When an O atom (neighbours Ga at 2.00 Å (which has 5 O), In at 2.11 Å (6 O), In at 2.16 Å (6 O), In at 2.21 Å (5 O)) in amorphous In-Ga mixed oxide with a molar In-to-Ga ratio of 2:1 (quenched sample no. 7, free of defects, convolved with a 1 eV broadening function, energies calibrated on the observed peak of ZnO) is calculated with LAK with a full core hole on r2SCAN geometries (remark: not checked against measurements; a learned potential made the glass), the O K-edge σ_abs at peak 1 of 3 is 0.91 Mb, the O K-edge XAS peak cross-section (peak 2 of 3) is 0.68 Mb and the O K-edge XANES intensity at the top of peak 3 of 3 (as a cross section) is 0.82 Mb.

When an O atom (neighbours Ga at 1.91 Å (which has 5 O), In at 2.07 Å (5 O), In at 2.15 Å (6 O)) in amorphous In-Ga-Zn oxide (In:Ga:Zn = 3:1:1) (defect-free, quenched sample 5, 1 eV broadening, energy scale calibrated to ZnO's measured peak) is calculated with r2SCAN with a full core hole (remark: not checked against measurements; a learned potential made the glass), the O K-edge σ_abs at peak 1 of 5 is 0.83 Mb, the O K-edge XAS peak cross-section (peak 2 of 5) is 0.76 Mb, the O K-edge XANES intensity at the top of peak 3 of 5 (as a cross section) is 0.82 Mb, the O K-edge XAS peak cross-section (peak 4 of 5) is 0.64 Mb and the O K-edge XAS peak cross-section (peak 5 of 5) is 0.44 Mb.

When an O atom (neighbours Ga at 1.83 Å (which has 4 O), Ga at 1.87 Å (5 O), Ga at 2.01 Å (6 O)) in a-In–Ga–Zn–O with cation ratio In:Ga:Zn = 1:4:1 (quenched sample no. 2, free of defects, convolved with a 1 eV broadening function, energies calibrated on the observed peak of ZnO) is calculated with LAK with a full core hole on r2SCAN geometries (remark: not checked against measurements; a learned potential made the glass), the O K-edge σ_abs at peak 1 of 2 is 1.37 Mb and the O K-edge XAS peak cross-section (peak 2 of 2) is 0.66 Mb.

We ran r2SCAN with half a core hole on an O atom (neighbours Ga at 1.88 Å (which has 4 O), In at 2.13 Å (5 O), In at 2.17 Å (6 O); 2.78 Å from the defect) at an O vacancy (charge +2; the missing O was bonded to 2 In, 1 Ga and 1 Zn; nearest metals In at 2.0 Å, Zn at 2.0 Å, In at 2.4 Å, Ga at 2.6 Å and Ga at 3.6 Å) in a-In–Ga–Zn–O with cation ratio In:Ga:Zn = 2:3:1 (convolved with a 1 eV broadening function, energies calibrated on the observed peak of ZnO) (remark: not checked against measurements; a learned potential made the glass) and found that its O K-edge σ_abs at peak 1 of 4 is 0.84 Mb, its O K-edge XAS peak cross-section (peak 2 of 4) is 0.91 Mb, its O K-edge XANES intensity at the top of peak 3 of 4 (as a cross section) is 0.96 Mb and its O K-edge XAS peak cross-section (peak 4 of 4) is 0.81 Mb.

We ran LAK with a full core hole on r2SCAN geometries on the mean spectrum of 8 random O atoms in amorphous In-Zn mixed oxide with a molar In-to-Zn ratio of 2:1 (quenched sample no. 6, free of defects, convolved with a 1 eV broadening function, energies calibrated on the observed peak of ZnO) (remark: not checked against measurements; a learned potential made the glass) and found that its O K-edge σ_abs at peak 1 of 2 is 0.96 Mb and its O K-edge XAS peak cross-section (peak 2 of 2) is 0.74 Mb.

We ran r2SCAN with a full core hole on an O atom (of a hydroxyl; neighbours Zn at 2.03 Å (which has 4 O), Zn at 2.07 Å (4 O), In at 2.33 Å (6 O); H at 0.965 Å; 0.97 Å from the defect) at interstitial H (charge +1; as a hydroxyl; nearest metals Zn at 2.6 Å, Zn at 2.6 Å, Zn at 2.7 Å, In at 2.9 Å and Ga at 3.1 Å) in a-InGaZnO₄ (cooling rate 270 K/ps) (convolved with a 1 eV broadening function, energies calibrated on the observed peak of ZnO) (remark: not checked against measurements; a learned potential made the glass) and found that its O K-edge σ_abs at peak 1 of 3 is 1.23 Mb, its O K-edge XAS peak cross-section (peak 2 of 3) is 0.61 Mb and its O K-edge XANES intensity at the top of peak 3 of 3 (as a cross section) is 0.52 Mb.

We ran LAK with a full core hole on r2SCAN geometries on an O atom (neighbours Ga at 1.78 Å (which has 4 O), Ga at 1.79 Å (4 O)) in amorphous In-Ga oxide (In:Ga = 1:5) (defect-free, quenched sample 6, 1 eV broadening, energy scale calibrated to ZnO's measured peak) (remark: not checked against measurements; a learned potential made the glass) and found that its O K-edge σ_abs at peak 1 of 3 is 0.90 Mb, its O K-edge XAS peak cross-section (peak 2 of 3) is 0.79 Mb and its O K-edge XANES intensity at the top of peak 3 of 3 (as a cross section) is 0.44 Mb.

When an O atom (neighbours In at 2.08 Å (which has 5 O), In at 2.10 Å (6 O), In at 2.13 Å (5 O); 2.38 Å from the defect) at an O vacancy (charge +2; the missing O was bonded to 3 In and 1 Ga; nearest metals In at 2.1 Å, Ga at 2.2 Å, In at 2.3 Å, In at 2.6 Å and Ga at 3.4 Å) in amorphous In-Ga mixed oxide with a molar In-to-Ga ratio of 1:1 (convolved with a 1 eV broadening function, energies calibrated on the observed peak of ZnO) is calculated with LAK with a full core hole on r2SCAN geometries (remark: not checked against measurements; a learned potential made the glass), the O K-edge σ_abs at peak 1 of 3 is 1.14 Mb, the O K-edge XAS peak cross-section (peak 2 of 3) is 0.51 Mb and the O K-edge XANES intensity at the top of peak 3 of 3 (as a cross section) is 0.65 Mb.

We ran LAK with a full core hole on r2SCAN geometries on an O atom (neighbours Ga at 1.85 Å (which has 4 O), Ga at 1.87 Å (4 O), Ga at 1.91 Å (4 O); 2.35 Å from the defect) at an O vacancy (charge +2; the missing O was bonded to 4 Ga; nearest metals Ga at 2.1 Å, Ga at 2.1 Å, Ga at 2.1 Å, Ga at 2.2 Å and Ga at 3.3 Å) in amorphous In-Ga mixed oxide with a molar In-to-Ga ratio of 1:2 (convolved with a 1 eV broadening function, energies calibrated on the observed peak of ZnO) (remark: not checked against measurements; a learned potential made the glass) and found that its O K-edge σ_abs at peak 1 of 4 is 1.00 Mb, its O K-edge XAS peak cross-section (peak 2 of 4) is 0.91 Mb, its O K-edge XANES intensity at the top of peak 3 of 4 (as a cross section) is 0.79 Mb and its O K-edge XAS peak cross-section (peak 4 of 4) is 0.53 Mb.

We ran r2SCAN with half a core hole on an O atom (neighbours Ga at 1.82 Å (which has 4 O), Ga at 1.89 Å (4 O), Ga at 1.91 Å (4 O); 2.5 Å from the defect) at an O vacancy (charge +2; the missing O was bonded to 2 Ga and 2 Zn; nearest metals Zn at 2.1 Å, Ga at 2.2 Å, Ga at 2.5 Å, Zn at 2.6 Å and Zn at 3.1 Å) in amorphous Ga-Zn oxide (Ga:Zn = 1:2) (1 eV broadening, energy scale calibrated to ZnO's measured peak) (remark: not checked against measurements; a learned potential made the glass; includes a lasting rearrangement of the glass) and found that its O K-edge σ_abs at peak 1 of 2 is 1.19 Mb and its O K-edge XAS peak cross-section (peak 2 of 2) is 0.71 Mb.

When an O atom (neighbours Ga at 1.85 Å (which has 4 O), Zn at 1.88 Å (4 O), Ga at 1.92 Å (4 O)) in a-In–Ga–Zn–O with cation ratio In:Ga:Zn = 1:3:2 (quenched sample no. 8, free of defects, convolved with a 1 eV broadening function, energies calibrated on the observed peak of ZnO) is calculated with r2SCAN with a full core hole (remark: not checked against measurements; a learned potential made the glass), the O K-edge σ_abs at peak 1 of 3 is 1.44 Mb, the O K-edge XAS peak cross-section (peak 2 of 3) is 0.94 Mb and the O K-edge XANES intensity at the top of peak 3 of 3 (as a cross section) is 0.39 Mb.

We ran LAK with a full core hole on r2SCAN geometries on an O atom (neighbours Ga at 1.80 Å (which has 4 O), Ga at 1.83 Å (4 O), Zn at 1.94 Å (4 O)) in amorphous In-Ga-Zn oxide (In:Ga:Zn = 1:2:1) (defect-free, quenched sample 5, 1 eV broadening, energy scale calibrated to ZnO's measured peak) (remark: not checked against measurements; a learned potential made the glass) and found that its O K-edge σ_abs at peak 1 of 2 is 1.05 Mb and its O K-edge XAS peak cross-section (peak 2 of 2) is 0.52 Mb.

When an O atom (of a hydroxyl; neighbours Zn at 1.93 Å (which has 4 O), Zn at 1.97 Å (4 O); H at 0.982 Å; 0.98 Å from the defect) at interstitial H (charge +1; as a hydroxyl; nearest metals Zn at 2.4 Å, Zn at 2.6 Å, Zn at 2.6 Å, Zn at 2.8 Å and Zn at 2.9 Å) in amorphous In-Zn oxide (In:Zn = 1:5) (1 eV broadening, energy scale calibrated to ZnO's measured peak) is calculated with r2SCAN with half a core hole (remark: not checked against measurements; a learned potential made the glass; includes a lasting rearrangement of the glass), the O K-edge σ_abs at peak 1 of 2 is 1.07 Mb and the O K-edge XAS peak cross-section (peak 2 of 2) is 1.05 Mb.

We ran r2SCAN with half a core hole on an O atom (neighbours In at 2.07 Å (which has 5 O), In at 2.10 Å (6 O), In at 2.17 Å (6 O)) in a-In–Ga–Zn–O with cation ratio In:Ga:Zn = 4:2:3 (quenched sample no. 5, free of defects, convolved with a 1 eV broadening function, energies calibrated on the observed peak of ZnO) (remark: not checked against measurements; a learned potential made the glass) and found that its O K-edge σ_abs at peak 1 of 2 is 1.00 Mb and its O K-edge XAS peak cross-section (peak 2 of 2) is 1.02 Mb.

We ran r2SCAN with a full core hole on an O atom (neighbours Zn at 2.02 Å (which has 4 O), In at 2.14 Å (6 O), In at 2.18 Å (6 O)) in amorphous In-Zn mixed oxide with a molar In-to-Zn ratio of 1:2 (quenched sample no. 5, free of defects, convolved with a 1 eV broadening function, energies calibrated on the observed peak of ZnO) (remark: not checked against measurements; a learned potential made the glass) and found that its O K-edge σ_abs at peak 1 of 4 is 1.00 Mb, its O K-edge XAS peak cross-section (peak 2 of 4) is 0.59 Mb, its O K-edge XANES intensity at the top of peak 3 of 4 (as a cross section) is 0.56 Mb and its O K-edge XAS peak cross-section (peak 4 of 4) is 0.41 Mb.

We ran r2SCAN with a full core hole on an O atom (neighbours Ga at 1.84 Å (which has 4 O), Zn at 2.01 Å (4 O), Zn at 2.04 Å (4 O), Ga at 2.22 Å (5 O)) in amorphous Ga-Zn mixed oxide with a molar Ga-to-Zn ratio of 1:1 (quenched sample no. 7, free of defects, convolved with a 1 eV broadening function, energies calibrated on the observed peak of ZnO) (remark: not checked against measurements; a learned potential made the glass) and found that its O K-edge σ_abs at peak 1 of 3 is 1.19 Mb, its O K-edge XAS peak cross-section (peak 2 of 3) is 0.81 Mb and its O K-edge XANES intensity at the top of peak 3 of 3 (as a cross section) is 0.46 Mb.

When an O atom (neighbours Ga at 1.85 Å (which has 4 O), Ga at 1.87 Å (4 O), Ga at 1.91 Å (4 O)) in amorphous Ga-Zn mixed oxide with a molar Ga-to-Zn ratio of 5:1 (quenched sample no. 4, free of defects, convolved with a 1 eV broadening function, energies calibrated on the observed peak of ZnO) is calculated with LAK with a full core hole on r2SCAN geometries (remark: not checked against measurements; a learned potential made the glass), the O K-edge σ_abs at peak 1 of 2 is 1.27 Mb and the O K-edge XAS peak cross-section (peak 2 of 2) is 0.42 Mb.

We ran LAK with a full core hole on r2SCAN geometries on an O atom (neighbours Zn at 2.01 Å (which has 4 O), In at 2.09 Å (5 O), In at 2.14 Å (6 O)) in a-In–Ga–Zn–O with cation ratio In:Ga:Zn = 3:1:2 (quenched sample no. 7, free of defects, convolved with a 1 eV broadening function, energies calibrated on the observed peak of ZnO) (remark: not checked against measurements; a learned potential made the glass) and found that its O K-edge σ_abs at peak 1 of 3 is 1.00 Mb, its O K-edge XAS peak cross-section (peak 2 of 3) is 0.81 Mb and its O K-edge XANES intensity at the top of peak 3 of 3 (as a cross section) is 0.45 Mb.

When an O atom (of a hydroxyl; neighbours In at 2.14 Å (which has 5 O), In at 2.28 Å (5 O), In at 2.34 Å (6 O); H at 1.027 Å; 1.03 Å from the defect) at interstitial H (charge +1; as a hydroxyl; nearest metals In at 2.6 Å, In at 2.7 Å, In at 2.7 Å, In at 2.9 Å and In at 2.9 Å) in amorphous In2O3 (1 eV broadening, energy scale calibrated to ZnO's measured peak) is calculated with r2SCAN with half a core hole (remark: not checked against measurements; a learned potential made the glass), the O K-edge σ_abs at peak 1 of 2 is 0.69 Mb and the O K-edge XAS peak cross-section (peak 2 of 2) is 1.50 Mb.

When an O atom (neighbours Ga at 1.91 Å (which has 4 O), Ga at 2.06 Å (5 O), In at 2.24 Å (6 O), In at 2.30 Å (5 O); 2.44 Å from the defect) at an O vacancy (charge 0; the missing O was bonded to 2 In and 1 Ga; nearest metals In at 1.9 Å, In at 2.1 Å, Ga at 2.1 Å, In at 3.4 Å and In at 3.5 Å) in amorphous In-Ga mixed oxide with a molar In-to-Ga ratio of 3:1 (convolved with a 1 eV broadening function, energies calibrated on the observed peak of ZnO) is calculated with r2SCAN with a full core hole (remark: not checked against measurements; a learned potential made the glass; it may ionize in a larger cell), the O K-edge σ_abs at peak 1 of 5 is 0.74 Mb, the O K-edge XAS peak cross-section (peak 2 of 5) is 0.87 Mb, the O K-edge XANES intensity at the top of peak 3 of 5 (as a cross section) is 0.91 Mb, the O K-edge XAS peak cross-section (peak 4 of 5) is 0.42 Mb and the O K-edge XAS peak cross-section (peak 5 of 5) is 0.37 Mb.

When an O atom (neighbours Zn at 1.89 Å (which has 4 O), Zn at 1.91 Å (4 O), In at 2.13 Å (6 O)) in amorphous In-Ga-Zn oxide (In:Ga:Zn = 1:1:2) (defect-free, quenched sample 8, 1 eV broadening, energy scale calibrated to ZnO's measured peak) is calculated with r2SCAN with half a core hole (remark: not checked against measurements; a learned potential made the glass), the O K-edge σ_abs at peak 1 of 2 is 0.93 Mb and the O K-edge XAS peak cross-section (peak 2 of 2) is 1.28 Mb.

When an O atom (neighbours Zn at 1.93 Å (which has 4 O), Zn at 1.96 Å (4 O), Zn at 2.00 Å (4 O), In at 2.29 Å (5 O); 2.48 Å from the defect) at an O vacancy (charge +2; the missing O was bonded to 1 In, 1 Ga and 2 Zn; nearest metals Zn at 2.1 Å, Zn at 2.1 Å, In at 2.4 Å, Ga at 2.6 Å and In at 3.0 Å) in a-In–Ga–Zn–O with cation ratio In:Ga:Zn = 2:1:3 (convolved with a 1 eV broadening function, energies calibrated on the observed peak of ZnO) is calculated with r2SCAN with half a core hole (remark: not checked against measurements; a learned potential made the glass), the O K-edge σ_abs at peak 1 of 2 is 1.22 Mb and the O K-edge XAS peak cross-section (peak 2 of 2) is 0.70 Mb.

We ran r2SCAN with a full core hole on an O atom (neighbours Ga at 1.89 Å (which has 4 O), Zn at 1.93 Å (4 O), In at 2.07 Å (6 O)) in a-In–Ga–Zn–O with cation ratio In:Ga:Zn = 1:3:6 (quenched sample no. 5, free of defects, convolved with a 1 eV broadening function, energies calibrated on the observed peak of ZnO) (remark: not checked against measurements; a learned potential made the glass) and found that its O K-edge σ_abs at peak 1 of 4 is 0.93 Mb, its O K-edge XAS peak cross-section (peak 2 of 4) is 0.96 Mb, its O K-edge XANES intensity at the top of peak 3 of 4 (as a cross section) is 0.73 Mb and its O K-edge XAS peak cross-section (peak 4 of 4) is 0.56 Mb.

When an O atom (neighbours Zn at 2.04 Å (which has 4 O), In at 2.07 Å (5 O), In at 2.16 Å (6 O), In at 2.52 Å (6 O); 2.38 Å from the defect) at an O vacancy (charge +2; the missing O was bonded to 4 In; nearest metals In at 2.4 Å, In at 2.4 Å, In at 2.5 Å, In at 2.6 Å and Zn at 3.7 Å) in amorphous In-Zn mixed oxide with a molar In-to-Zn ratio of 5:1 (convolved with a 1 eV broadening function, energies calibrated on the observed peak of ZnO) is calculated with r2SCAN with half a core hole (remark: not checked against measurements; a learned potential made the glass), the O K-edge σ_abs at peak 1 of 4 is 1.08 Mb, the O K-edge XAS peak cross-section (peak 2 of 4) is 0.81 Mb, the O K-edge XANES intensity at the top of peak 3 of 4 (as a cross section) is 0.72 Mb and the O K-edge XAS peak cross-section (peak 4 of 4) is 0.67 Mb.